Simulation summary

Compound & System & Method & Remark & per-cell infrared absorption intensity summed over x and y in the surface plane [km/mol] \\
\hline
α-cristobalite SiO2(101) slab bearing 4.9 single silanols (≡Si-OH) per square nanometer of surface & band of the O-H stretch of weakly hydrogen-bonded OH bonded to Si (the lower in wavenumber of 2 such; 2 modes per cell) at the reacting site before the step O-SiMe3* + Sn(NMe2)4 → O-Sn(NMe2)3* + SiMe3(NMe2) (earlier: SiMe3(NMe2) binds at O-H and loses NMe2 as HNMe2), simulation cell of 1.6 nm² & DFT-PBEsol & not checked against measurements; rough, from few k-points & 1000 \\